bare Mo(110), surface Mo atom (bonded to 10 Mo, and to O and Ru of the adsorbate; level with the adsorbate-free surface's top heavy atom; one of 3 alike) beside reacted RuO4 (split into ORu (on Mo) and 3 × O (on Mo)), coverage 0.89 per nm²; r2SCAN ΔSCF on r2SCAN+rVV10 geometries (remark: its lab check passed, but had no case like this; other products may be lower); Mo 3d5/2 binding energy (referenced to the Fermi level, calibrated to one measured line) 227.91 eV; Mo 3d5/2 BE shift from the substrate signal 0.02 eV; Mo 3d5/2 core-level shift excluding final-state screening, relative to the same line of the substrate 0.01 eV; core-hole screening contribution to the Mo 3d5/2 BE shift relative to the substrate signal 0.01 eV